First-principles data

formula & space group & system & functional & result \\
\hline
monoclinic Fe2CoPt3 & P2/m, monoclinic & - & r²SCAN & unit-cell parameter a 4.617 Å; lattice constant b 2.711 Å; unit-cell edge length c 6.596 Å; density ρ 15.21 g/cm^3; nearest-neighbor distance averaged over all atoms 2.659 Å; interaxial angle β in the conventional cell 92.03 degrees \\
tetragonal Sr2SeH2 & I4/mmm, tetragonal & - & r²SCAN & unit-cell parameter a 3.965 Å; unit-cell edge length c 12.88 Å; density ρ 4.200 g/cm^3; nearest-neighbor distance averaged over all atoms 2.624 Å; shortest Se–neighbor distance in the first coordination shell 3.322 Å; distance from selenium to the furthest atom in its first coordination sphere 3.322 Å \\
rhombohedral Hf2V3Co & R-3m, rhombohedral & under uniaxial strain of +1% in the [11-20] direction & r²SCAN & unit-cell parameter a 5.100 Å; unit-cell edge length c 12.30 Å; density ρ 10.16 g/cm^3; nearest-neighbor distance averaged over all atoms 2.665 Å; shortest V–neighbor distance in the first coordination shell 2.523 Å; distance from vanadium to the furthest atom in its first coordination sphere 2.573 Å \\
tetragonal FeCo2Pd & P4mm, tetragonal & - & GGA-PBEsol & unit-cell parameter a 2.594 Å; unit-cell edge length c 7.022 Å; density ρ 9.847 g/cm^3; nearest-neighbor distance averaged over all atoms 2.467 Å \\
RbGaBr6 & P1 & - & r²SCAN & unit-cell parameter a 6.415 Å; lattice constant b 6.831 Å; unit-cell edge length c 7.447 Å; density ρ 3.345 g/cm^3; nearest-neighbor distance averaged over all atoms 2.510 Å \\
trigonal IrSF & P3m1, trigonal & - & r2SCAN+rVV10 & unit-cell parameter a 3.350 Å; unit-cell edge length c 4.696 Å; density ρ 8.849 g/cm^3; nearest-neighbor distance averaged over all atoms 2.250 Å \\
Ta3In & Pm-3n & - & r²SCAN & unit-cell parameter a 5.299 Å; density ρ 14.68 g/cm^3; nearest-neighbor distance averaged over all atoms 2.728 Å \\
trigonal Ga2Al4AsSb5 & P3m1, trigonal & - & r²SCAN & unit-cell parameter a 4.302 Å; unit-cell edge length c 21.05 Å; density ρ 4.581 g/cm^3; nearest-neighbor distance averaged over all atoms 2.612 Å \\